Computed values

* amorphous SiO2 surface with Si-CH3 species at an areal density of 4.1 nm⁻², O atom (in CH2O2; bonded to C, and to Si of the surface) of reacted HCOOH (turned into C2H5O2 (with CH3 from the slab, on Si)), surface concentration Γ = 0.69 nm⁻²: r2SCAN+rVV10 (remark: one small patch, and a learned potential made the glass; other products may be lower) internuclear distance of the oxygen-carbon bond 1.42 Å, length of the O-Si bond to the substrate 1.63 Å, z − z(top heavy atom of the adsorbate-free surface) -0.5 Å